[transition-state theory on r2SCAN+rVV10] pristine Mo(110), reaction Ru(EtCp)2 → C14H17Ru* + H* (by C-H scission; Ru(EtCp)2 = bis(ethylcyclopentadienyl)ruthenium) at a full inhibitor layer of butanethiol (bound by BuSH → C4H9S* + ½ H2; 5.9 per nm²), less one molecule per cell,, 1.54 nm² cell, gas at 10 Pa (remark: not checked against measurements; an unconfirmed saddle; assumes that the H is carried off; the inhibitors move aside, over an unknown barrier; with estimated vibrations): lg(r_net / s⁻¹) per site, competing pathways excluded, T = 150 °C = -12.0, lg(r_net / s⁻¹) per site, competing pathways excluded, T = 250 °C = -10.0, lg(r_net / s⁻¹) per site, competing pathways excluded, T = 350 °C = -8.6